Calculated properties

[DFT (PBEsol)] Cd2SiO4 [No. 55]: calculated band gap = 0.86 eV
[HSE06@PBE] AlNbO4 [P-4m2]: calculated band gap = 4.32 eV
[HSE06 hybrid DFT] zinc-blende CdO: calculated band gap = 0.99 eV [observed: CdO (phase not stated): band gap 0.84 eV (100 K, indirect, thermoreflectance)]
[AM05] AlGe2TaO6 [No. 225], fixed ScGe2TaO6 cell: calculated band gap = 1.73 eV